Computed values

cubic Cs2KMoBr6 (space group Fm-3m), on the lattice of Cs2KMoCl6 by PBEsol → softest optical mode frequency at q = 0 (negative if unstable) -26.04 cm-1
Cu3PSe4 (space group P-43m) by r²SCAN → density of states within about 0.2 eV of the Fermi energy 0.304 states/eV per atom, G_Hill 26.24 GPa, E_VRH 70.09 GPa, second-order elastic constant C11 91.91 GPa, second-order elastic constant C12 60.55 GPa, second-order elastic constant C44 37.06 GPa